{"compound": "YZrAs(100) slab", "space_group": "P4/nmm", "system": "film thickness 10.2 Å", "method": "vdW-DF-cx", "remark": "doubtful: it includes the strain energy of another functional's geometry", "surface energy [J/m²]": 1.69}
{"compound": "Al5P2Sb3(100) slab", "space_group": "Imm2", "system": "film thickness 6.2 Å", "method": "r2SCAN", "surface energy [J/m²]": 0.76}
{"compound": "LiBeAs(11-20) slab", "space_group": "P63mc", "system": "film thickness 7.7 Å", "method": "HSE06", "surface energy [J/m²]": 0.84}
{"compound": "Ga2AlP3(100) slab", "space_group": "C2", "system": "film thickness 11.6 Å", "method": "LDA", "remark": "doubtful: it includes the strain energy of another functional's geometry", "surface energy [J/m²]": 1.06}
{"compound": "YAgSe2", "space_group": "P-3m1", "system": "(11-20) surface, 16.1 Å film", "method": "optB88-vdW", "remark": "doubtful: it includes the strain energy of another functional's geometry", "surface energy [J/m²]": 0.81}
{"compound": "TiTa2Se4(110) slab", "space_group": "C2/m", "system": "film thickness 13.1 Å", "method": "PBEsol", "surface energy [J/m²]": 1.04}
{"compound": "AuAsO4(100) slab", "space_group": "I-4", "system": "film thickness 12.1 Å", "method": "HSE06", "surface energy [J/m²]": 0.35}
{"compound": "L10 VRh(101) slab", "system": "film thickness 4.3 Å", "method": "PBEsol", "remark": "doubtful: the cells may differ in a second way, such as a distortion that only some of them made, so their differences needn't come from the stated change", "surface energy [J/m²]": 2.47}
{"compound": "TaNb2W2Mo(100) slab", "space_group": "Cmmm", "system": "film thickness 9.6 Å", "method": "optPBE-vdW", "remark": "doubtful: it includes the strain energy of another functional's geometry", "surface energy [J/m²]": 3.38}
{"compound": "Ti3Au5(110) slab", "space_group": "P4/mmm", "system": "film thickness 7.2 Å", "method": "HISS", "remark": "doubtful: it includes the strain energy of another functional's geometry", "surface energy [J/m²]": 1.19}
{"compound": "BaMgAuGa2", "space_group": "Imm2", "system": "(100) surface, 11.1 Å film", "method": "PBEsol", "surface energy [J/m²]": 0.92}
{"compound": "ScGeTe(100) slab", "space_group": "P4/nmm", "system": "film thickness 5.7 Å", "method": "AM05", "remark": "doubtful: it includes the strain energy of another functional's geometry", "surface energy [J/m²]": 1.12}
{"compound": "KGaSe2(001) slab", "space_group": "C2/c", "system": "film thickness 16.1 Å", "method": "optB88-vdW", "remark": "doubtful: it includes the strain energy of another functional's geometry", "surface energy [J/m²]": 0.42}
{"compound": "Cs2TlCl5(100) slab", "space_group": "I4mm", "system": "film thickness 15.4 Å", "method": "LDA", "remark": "doubtful: it includes the strain energy of another functional's geometry", "surface energy [J/m²]": 0.17}
{"compound": "CaCoNiSi2", "space_group": "I-4m2", "system": "(100) surface, 3.9 Å film", "method": "PET-OMat-S (machine-learned potential)", "surface energy [J/m²]": 1.43}
{"compound": "Mg2YCu2Ge2(11-20) slab", "space_group": "R-3m", "system": "film thickness 4.2 Å", "method": "LDA", "remark": "doubtful: it includes the strain energy of another functional's geometry", "surface energy [J/m²]": 1.09}
{"compound": "TiNbC(11-20) slab", "space_group": "R3m", "system": "film thickness 7.7 Å", "method": "r2SCAN", "surface energy [J/m²]": 3.13}
{"compound": "Sc4PdIn3(110) slab", "space_group": "P4/mmm", "system": "film thickness 11.6 Å", "method": "HSEsol", "remark": "doubtful: it includes the strain energy of another functional's geometry", "surface energy [J/m²]": 1.20}
{"compound": "Ca2Cu3(11-20) slab", "space_group": "P-3m1", "system": "film thickness 8.2 Å", "method": "vdW-DF-cx", "surface energy [J/m²]": 1.17}
{"compound": "Sc5Co4Ga(110) slab", "space_group": "P4/mmm", "system": "film thickness 8.8 Å", "method": "HSE06", "remark": "doubtful: it includes the strain energy of another functional's geometry", "surface energy [J/m²]": 1.76}
{"compound": "Rh3Pt(100) slab", "space_group": "I4/mmm", "system": "film thickness 3.8 Å", "method": "r2SCAN+D3(BJ)-ATM", "surface energy [J/m²]": 2.76}
{"compound": "B2 VRu(110) slab", "space_group": "Pm-3m", "system": "film thickness 12.6 Å", "method": "rVV10", "remark": "doubtful: it includes the strain energy of another functional's geometry", "surface energy [J/m²]": 2.49}
{"compound": "MgIr2Zn6(11-20) slab", "space_group": "R-3m", "system": "film thickness 10.9 Å", "method": "PBEsol", "surface energy [J/m²]": 1.26}
{"compound": "Ge2Si7C(11-20) slab", "space_group": "R3m", "system": "film thickness 3.7 Å", "method": "PET-OMAD-S (machine-learned potential)", "surface energy [J/m²]": 0.88}
{"compound": "Sc4WRu5", "space_group": "P4/mmm", "system": "(110) surface, 6.6 Å film", "method": "HISS", "remark": "doubtful: it includes the strain energy of another functional's geometry", "surface energy [J/m²]": 2.47}
{"compound": "Hf5C4N(010) slab", "space_group": "Immm", "system": "film thickness 9.2 Å", "method": "optPBE-vdW", "remark": "doubtful: it includes the strain energy of another functional's geometry", "surface energy [J/m²]": 1.90}
{"compound": "Pd8CuIn2(100) slab", "space_group": "C2/m", "system": "film thickness 6.7 Å", "method": "r2SCAN+SOC", "remark": "doubtful: it includes the strain energy of another functional's geometry", "surface energy [J/m²]": 1.45}
{"compound": "Ga5AlN3Sb3", "space_group": "Cm", "system": "(010) surface, 16.7 Å film", "method": "MACE-MPA-0 (machine-learned potential)", "surface energy [J/m²]": 0.19}
{"compound": "BaGeAs2", "space_group": "I-42d", "system": "(110) surface, 13.2 Å film", "method": "HSE06", "surface energy [J/m²]": 0.40}
{"compound": "La2NiGa6(111) slab", "space_group": "Fm-3m", "system": "film thickness 10.2 Å", "method": "r2SCAN", "surface energy [J/m²]": 1.19}
{"compound": "TiTaGe(001) slab", "space_group": "I4/mmm", "system": "film thickness 21.2 Å", "method": "r2SCAN+SOC", "surface energy [J/m²]": 1.51}
{"compound": "HfTi3C2N2(110) slab", "space_group": "P4mm", "system": "film thickness 4.4 Å", "method": "vdW-DF-C09", "remark": "doubtful: it includes the strain energy of another functional's geometry", "surface energy [J/m²]": 2.08}